DFT results

| Compound | Symmetry | Theory | Structural energy difference, rocksalt (RS) minus this structure [meV per atom] |
|---|---|---|---|
| cubic LiAt | F-43m, cubic | r²SCAN+rVV10 | -10 |
| zinc-blende MgSe | - | r²SCAN+rVV10 | -24 |